Calculated properties

| formula | symmetry | system | functional | remark | result |
|---|---|---|---|---|---|
| B33 CuZr | - | uniaxially strained by +3% along [001] | MS2 | - | N(E) within ~0.2 eV of EF 0.960 states/eV per atom; average band velocity magnitude at EF 2.362 10⁵ m/s |
| SnSi4C2Ge3 | Cm | -2% uniaxial strain along [001] | PBE | - | N(E) within ~0.2 eV of EF 0.112 states/eV per atom; E_strained − E_unstrained 4.652 meV/atom; uniaxial stress (tension positive) -4.262 GPa |
| Cd4As2Se | P-6m2, no. 187 | - | PBEsol | - | N(E) within ~0.2 eV of EF 0.084 states/eV per atom |
| Li2MnCoP2 | P-4m2, no. 115 | - | SCAN | - | N(E) within ~0.2 eV of EF 0.490 states/eV per atom |
| TaNbRu6 | P4/mmm | +1.5% uniaxial strain along [100] | SCAN | - | N(E) within ~0.2 eV of EF 1.118 states/eV per atom |
| Fe2Co3Pt | Cmmm, no. 65 | - | PBEsol | - | N(E) within ~0.2 eV of EF 0.849 states/eV per atom; spin polarization near EF -66.32 %; largest single-site spin moment (m_max) 2.764 μ_B |
| MnCoPdNi | Pmm2, no. 25 | biaxial ε∥ = -1%, (001) plane | PBE | - | N(E) within ~0.2 eV of EF 0.738 states/eV per atom; average band velocity magnitude at EF 2.988 10⁵ m/s; spin polarization near EF -55.29 %; largest single-site spin moment (m_max) 3.360 μ_B; E_strained − E_unstrained 2.901 meV/atom; average in-plane normal stress (+ tensile, − compressive) -3.079 GPa |
| Ga2AlNAs2 | P3m1 | +0.75% biaxial strain in the (0001) plane | PBEsol | - | N(E) within ~0.2 eV of EF 0.104 states/eV per atom |
| Pd2RuIrGe2 | P-6m2, no. 187 | - | PBE | - | N(E) within ~0.2 eV of EF 0.727 states/eV per atom |
| L12 ScPd3 | Pm-3m, no. 221 | - | r2SCAN+rVV10 | - | N(E) within ~0.2 eV of EF 0.591 states/eV per atom; average band velocity magnitude at EF 3.974 10⁵ m/s |
| Ir3ZnN | Pm-3m | - | PBE | - | N(E) within ~0.2 eV of EF 0.772 states/eV per atom |
| Nb6CN2 | P-3m1, no. 164 | - | WC | doubtful: the average over energy may be far from the value at the Fermi level itself, and can even change the other way | N(E) within ~0.2 eV of EF 0.432 states/eV per atom |